{"formula": "amorphous TiO2 with 4.1 OH per nm²", "case": "full inhibitor layer of acetic acid (bound by AcOH + OH* → C2H3O2* + H2O), 1.46 nm² cell, 4.1 molecules per nm²", "xc": "r2SCAN+rVV10", "remark": "one patch of a glass that a learned potential made", "mean O-Ti bond length to the surface [angstrom]": 2.13, "mean C-Ti bond length to the surface [angstrom]": 2.53, "mean q_B of the largest adsorbed fragment of each molecule [e]": -0.65, "Δμ_z of the cell relative to the uninhibited surface, with z along the outward normal and positive meaning positive end outward [e Å]": 0.80}
{"formula": "bare C54 TiSi2(001) surface", "case": "inhibitor layer of ethanol (bound by EtOH → C2H5O* + H*), grafting density 0.6 molecules/nm², 1.57 nm² simulation cell", "xc": "r2SCAN+rVV10", "remark": "the slab has a lower form", "mean O-Ti bond length to the surface [angstrom]": 1.79, "mean q_B of the largest adsorbed fragment of each molecule [e]": -0.55, "Δμ_z of the cell relative to the uninhibited surface, with z along the outward normal and positive meaning positive end outward [e Å]": 0.12}
{"formula": "clean TiN(100) surface", "case": "full inhibitor layer of butanoic acid (bound by nPrCOOH → C4H7O2* + ½ H2), grafting density 5.6 molecules/nm², 1.78 nm² simulation cell", "xc": "r2SCAN+rVV10", "remark": "its electronic state is in doubt", "mean O-Ti bond length to the surface [angstrom]": 2.05, "mean q_B of the largest adsorbed fragment of each molecule [e]": -0.69, "Δμ_z of the cell relative to the uninhibited surface, with z along the outward normal and positive meaning positive end outward [e Å]": -0.32}